Simulation summary

ScTi2Co [P21/m]; MACE-MPA-0 (machine-learned potential); V/N: 16.8 Å³/atom
In2O6SbSc [R3], superlattice, 2/2 stacking; HSE06; V/N: 13.1 Å³/atom